Calculated properties

r²SCAN disordered spins predicts that LaCmAu₂ (P2₁/m) (transition: Néel) has a mean-field Néel temperature T_N from disordered spin configurations of 147 K.